crystal  space group  functional  remark  energy of mixing from MgSe and MgTe in the Fm-3m structure [meV/atom]
Mg6Te5Se  C2/m  vdW-DF-cx  doubtful: it includes the strain energy of another functional's geometry  13.38